Computed values

Within DFT (r2SCAN), an O vacancy in monoclinic hafnium oxide (O site type: 4 × Hf at mean 2.20 Å, spin polarization 1 μB at q = -1 and 2 μB at q = -2) (remark: the spin is unsure; one charge would lose its carrier to a band; such energies were too low in their lab check) is found to have a vertical photoionization energy for electron emission from charge state -2 of 0.42 eV.